First-principles data

At the LAK on r²SCAN geometries level, an O atom (bonded to 1 In and 2 Ga; 3.47 Å from the defect) at interstitial H (charge -1; as H on metal; nearest metals Zn at 1.7 Å, Zn at 1.7 Å, Ga at 2.8 Å, Zn at 3.4 Å and Ga at 3.5 Å) in InGaZnO₄ (amorphous) (remark: such values missed their lab check; a learned potential made the glass; usually not the lowest form at this charge; includes a lasting rearrangement of the glass) shows an electric quadrupole coupling constant C_Q of the O-17 nucleus of 4.78 MHz.